Simulation summary

compound	system	method	remark	result
gaseous SiClBrI⁻	singlet, anion of: bromochloroiodosilyl radical	ωB97X-D3(BJ)	-	Hirshfeld charge q(Si) -0.04 e; Hirshfeld charge q(Cl) -0.29 e; Hirshfeld charge q(Br) -0.32 e; Hirshfeld charge q(I) -0.35 e
gaseous SiO2	name: silicon dioxide	ωB97X-D3(BJ)	-	Hirshfeld charge q(Si) 0.81 e; Hirshfeld (stockholder) charge of each O atom -0.41 e
gaseous SiEtF3⁺	doublet, cation of: ethyltrifluorosilane	ωB97X-D3(BJ)	-	Hirshfeld charge q(Si) 0.78 e; q_Hirshfeld(Et) 0.54 e; Hirshfeld (stockholder) charge of each F atom -0.11 e; unpaired spin population on silicon from Hirshfeld analysis 0.19; Hirshfeld spin population on the ethyl ligand 0.70; Hirshfeld N_α − N_β for each F atom 0.03
gaseous SiPhCl3⁺	doublet, cation of: trichloro(phenyl)silane	ωB97X-D3(BJ)	-	Hirshfeld charge q(Si) 0.37 e; Hirshfeld charge on the phenyl ligand 0.76 e; Hirshfeld (stockholder) charge of each Cl atom -0.03 e; unpaired spin population on silicon from Hirshfeld analysis 0.01; Hirshfeld spin population on the phenyl ligand 0.97; Hirshfeld N_α − N_β for each Cl atom 0.00
gaseous SiMe3(OEt)⁺	doublet, cation of: ethoxytrimethylsilane	ωB97X-D3(BJ)	-	Hirshfeld charge q(Si) 0.55 e; least positive q_Hirshfeld on one Me ligand 0.05 e; most positive net charge on a single CH3 ligand from Hirshfeld population analysis 0.30 e; q_Hirshfeld(OEt) 0.05 e; unpaired spin population on silicon from Hirshfeld analysis 0.12; minimum stockholder (Hirshfeld) spin population summed over the atoms of one methyl ligand 0.05
gaseous Si(vinyl)4⁺	doublet, rearranged, cation of: tetravinylsilane	ωB97X-D3(BJ)	-	Hirshfeld charge q(Si) 0.51 e; unpaired spin population on silicon from Hirshfeld analysis 0.16
gaseous Si(GeH3)(OMe)3⁺	doublet, cation of: (germyl)trimethoxysilane	ωB97X-D3(BJ)	-	Hirshfeld charge q(Si) 0.58 e; Hirshfeld charge on the germyl ligand 0.38 e; Hirshfeld q(OMe) per ligand 0.01 e; unpaired spin population on silicon from Hirshfeld analysis 0.21; Hirshfeld spin population on the germyl ligand 0.53; spin population on each methoxido ligand from Hirshfeld analysis 0.08
gaseous SiMe3(NMe2)⁺	doublet, cation of: (dimethylamino)trimethylsilane (DMATMS)	ωB97X-D3(BJ)	-	Hirshfeld charge q(Si) 0.47 e; net Hirshfeld charge of each methyl (CH3) ligand 0.00 e; net charge on the dimethylamino ligand from Hirshfeld population analysis 0.54 e; unpaired spin population on silicon from Hirshfeld analysis 0.03; Hirshfeld spin density on each methyl ligand 0; sum of Hirshfeld atomic spin populations over the dimethylamido ligand 0.92
gaseous SiMe3Br⁻	doublet, in loosely held pieces, anion of: bromotrimethylsilane	ωB97X-D3(BJ)	the ion is at best metastable	Hirshfeld charge q(Si) 0.23 e; Hirshfeld charge q(Br) -0.77 e; unpaired spin population on silicon from Hirshfeld analysis 0.73; unpaired spin population on bromine from Hirshfeld analysis 0.00
gaseous Si(iPr)4	name: tetraisopropylsilane	ωB97X-D3(BJ)	-	Hirshfeld charge q(Si) 0.36 e; Hirshfeld charge on each isopropyl ligand -0.09 e
gaseous SiF(OH)2⁺	singlet, cation of: fluorodihydroxosilicon	ωB97X-D3(BJ)	-	Hirshfeld charge q(Si) 0.98 e; Hirshfeld charge q(F) -0.09 e; Hirshfeld q(OH) per ligand 0.05 e
gaseous SiMe3(NC4H8)	name: trimethyl(pyrrolidino)silane	ωB97X-D3(BJ)	-	Hirshfeld charge q(Si) 0.41 e; net Hirshfeld charge of each methyl (CH3) ligand -0.09 e; Hirshfeld charge on the pyrrolidino ligand -0.12 e
gaseous SiCl3(OCH2CF3)	name: trichloro(2,2,2-trifluoroethoxy)silane	ωB97X-D3(BJ)	-	Hirshfeld charge q(Si) 0.41 e; min. signed Hirshfeld charge on one Cl atom -0.09 e; most positive stockholder (Hirshfeld) charge of any Cl atom -0.07 e; Hirshfeld charge on the 2,2,2-trifluoroethoxo ligand -0.16 e
gaseous SiEtF⁺	doublet, cation of: ethylfluorosilicon	ωB97X-D3(BJ)	-	Hirshfeld charge q(Si) 0.81 e; q_Hirshfeld(Et) 0.28 e; Hirshfeld charge q(F) -0.10 e; unpaired spin population on silicon from Hirshfeld analysis 0.64; Hirshfeld spin population on the ethyl ligand 0.31; unpaired spin population on fluorine from Hirshfeld analysis 0.06
gaseous SiHMeCl	name: chlorohydrido(methyl)silicon	ωB97X-D3(BJ)	-	Hirshfeld charge q(Si) 0.27 e; Hirshfeld charge on the terminal H atom bonded to the central Si -0.07 e; total Hirshfeld charge of the methyl group -0.06 e; Hirshfeld charge q(Cl) -0.14 e; unpaired spin population on silicon from Hirshfeld analysis 0.75; Hirshfeld atomic spin population of the lone hydrogen atom on the central silicon 0.06
gaseous SiH2(OEt)2	name: diethoxysilane	ωB97X-D3(BJ)	-	Hirshfeld charge q(Si) 0.44 e; Hirshfeld charge on each terminal H atom bonded to the central Si -0.08 e; Hirshfeld charge on each ethoxo ligand -0.14 e
gaseous SiH3(OPh)⁺	doublet, cation of: (phenoxy)silane	ωB97X-D3(BJ)	-	Hirshfeld charge q(Si) 0.49 e; Hirshfeld charge on each terminal H atom bonded to the central Si -0.05 e; Hirshfeld charge on the phenoxo ligand 0.64 e; unpaired spin population on silicon from Hirshfeld analysis 0.01; Hirshfeld spin population on each terminal H atom bonded to the central Si 0; Hirshfeld spin population on the phenoxo ligand 0.98
gaseous SiH3(StBu)⁻	doublet, anion of: (tert-butanethiolato)silane	ωB97X-D3(BJ)	the ion is at best metastable	Hirshfeld charge q(Si) -0.05 e; minimum Hirshfeld atomic charge among terminal H atoms on the central Si -0.17 e; highest Hirshfeld charge on a terminal H atom bonded to the central Si -0.13 e; Hirshfeld charge on the tert-butanethiolato ligand -0.51 e; unpaired spin population on silicon from Hirshfeld analysis 0.52; minimum Hirshfeld spin population on a terminal H atom bonded to the central Si 0.01
gaseous SiHEt2	name: diethylhydridosilicon	ωB97X-D3(BJ)	-	Hirshfeld charge q(Si) 0.23 e; Hirshfeld charge on the terminal H atom bonded to the central Si -0.09 e; Hirshfeld charge per ethyl ligand -0.07 e; unpaired spin population on silicon from Hirshfeld analysis 0.78; Hirshfeld atomic spin population of the lone hydrogen atom on the central silicon 0.05; Hirshfeld spin population on each ethyl ligand 0.09
gaseous SiH3(CH2Ph)	name: (benzyl)silane	ωB97X-D3(BJ)	-	Hirshfeld charge q(Si) 0.31 e; Hirshfeld charge on each terminal H atom bonded to the central Si -0.08 e; Hirshfeld charge on the benzyl ligand -0.07 e
gaseous SiH(SH)⁺	doublet, cation of: hydrido(sulfanyl)silicon	ωB97X-D3(BJ)	-	Hirshfeld charge q(Si) 0.68 e; Hirshfeld charge on the terminal H atom bonded to the central Si 0.04 e; Hirshfeld charge of the sulfanyl group 0.28 e; unpaired spin population on silicon from Hirshfeld analysis 0.75; Hirshfeld atomic spin population of the lone hydrogen atom on the central silicon 0.10; Hirshfeld spin population on the sulfanyl ligand 0.14
gaseous SiH(NsBu2)⁺	doublet, cation of: (di-sec-butylamido)hydridosilicon	ωB97X-D3(BJ)	-	Hirshfeld charge q(Si) 0.46 e; Hirshfeld charge on the terminal H atom bonded to the central Si -0.01 e; Hirshfeld charge on the di-sec-butylamido ligand 0.56 e; unpaired spin population on silicon from Hirshfeld analysis 0.59; Hirshfeld atomic spin population of the lone hydrogen atom on the central silicon 0.11; Hirshfeld spin population on the di-sec-butylamido ligand 0.30
gaseous SiCl2(thf)⁻	doublet, in loosely held pieces, anion of: dichloro(tetrahydrofuran)silicon	ωB97X-D3(BJ)	-	Hirshfeld charge q(Si) -0.21 e; Hirshfeld (stockholder) charge of each Cl atom -0.32 e; unpaired spin population on silicon from Hirshfeld analysis 0.78; Hirshfeld N_α − N_β for each Cl atom 0.08
gaseous SiH2(nBu)⁻	singlet, anion of: butyldihydridosilicon	ωB97X-D3(BJ)	-	Hirshfeld charge q(Si) -0.34 e; Hirshfeld charge on each terminal H atom bonded to the central Si -0.16 e; Hirshfeld charge on the butyl ligand -0.33 e
gaseous SiHF2	name: difluorosilyl radical	ωB97X-D3(BJ)	-	Hirshfeld charge q(Si) 0.44 e; Hirshfeld charge q(H) -0.05 e; Hirshfeld (stockholder) charge of each F atom -0.20 e; unpaired spin population on silicon from Hirshfeld analysis 0.77; unpaired spin population on hydrogen from Hirshfeld analysis 0.11; Hirshfeld N_α − N_β for each F atom 0.06
gaseous SiHFClBr⁺	doublet, cation of: bromochlorofluorosilane	ωB97X-D3(BJ)	-	Hirshfeld charge q(Si) 0.57 e; Hirshfeld charge q(H) 0.02 e; Hirshfeld charge q(F) -0.12 e; Hirshfeld charge q(Cl) 0.15 e; Hirshfeld charge q(Br) 0.39 e; unpaired spin population on silicon from Hirshfeld analysis 0.01
gaseous Si(CH2tBu)Cl3⁺	doublet, cation of: trichloro(neopentyl)silane	ωB97X-D3(BJ)	-	Hirshfeld charge q(Si) 0.41 e; Hirshfeld charge on the neopentyl ligand 0.56 e; Hirshfeld (stockholder) charge of each Cl atom 0.01 e; unpaired spin population on silicon from Hirshfeld analysis 0.13; Hirshfeld spin population on the neopentyl ligand 0.71; Hirshfeld N_α − N_β for each Cl atom 0.06
gaseous SiH2(NEt2)⁺	singlet, cation of: (diethylamido)dihydridosilicon	ωB97X-D3(BJ)	-	Hirshfeld charge q(Si) 0.68 e; Hirshfeld charge on each terminal H atom bonded to the central Si 0.01 e; total Hirshfeld charge of the N(C2H5)2 fragment 0.32 e
gaseous Si(NH3)	name: amminesilicon	ωB97X-D3(BJ)	-	Hirshfeld charge q(Si) -0.31 e; sum of Hirshfeld atomic charges over the NH3 ligand 0.31 e; unpaired spin population on silicon from Hirshfeld analysis 1.86; NH3 Hirshfeld spin population 0.14
gaseous SiOF2	name: difluorooxosilicon	ωB97X-D3(BJ)	-	Hirshfeld charge q(Si) 0.76 e; Hirshfeld charge q(O) -0.45 e; Hirshfeld (stockholder) charge of each F atom -0.15 e
gaseous SiH(CF3)⁻	doublet, anion of: hydrido(trifluoromethyl)silicon	ωB97X-D3(BJ)	-	Hirshfeld charge q(Si) -0.41 e; Hirshfeld charge q(H) -0.15 e; trifluoromethyl group charge (Hirshfeld) -0.43 e; unpaired spin population on silicon from Hirshfeld analysis 0.85; unpaired spin population on hydrogen from Hirshfeld analysis 0.04; Hirshfeld-integrated spin density ρ_s on the trifluoromethyl group 0.11
gaseous SiI3⁺	singlet, cation of: triiodosilyl radical	ωB97X-D3(BJ)	-	Hirshfeld charge q(Si) 0.33 e; Hirshfeld (stockholder) charge of each I atom 0.22 e